HfTi2N3 (Immm), (010) surface by r2SCAN meta-GGA => surface energy 1.5 J/m2
UKS3 (Pnma) by r2SCAN meta-GGA => lowest optical phonon frequency at Γ 47 1/cm
Ta4CN4 (I4/m) by r2SCAN meta-GGA => incompressibility 286 GPa
InAu2Ag3 (R32) by r2SCAN meta-GGA => shear modulus 20 GPa, tensile modulus 56 GPa
beta-GaS by PBEsol, with the gap widened to HSE06's => optical dielectric constant ε_∞ with the gap opened to match HSE06 5.9, static dielectric constant with the band gap corrected to the HSE06 value 8.1
MnCs2O4 (Pnma) by r2SCAN+U (remark: the magnetic order is undecided) => magnetization M 0.1 μ_B/atom
TaAlGaCsO6 (I41/a) by HSE06 hybrid DFT => magnetization M 0.0 μ_B/atom
Sc2S3 (Fddd) by HSE06 hybrid DFT => magnetization M 0.0 μ_B/atom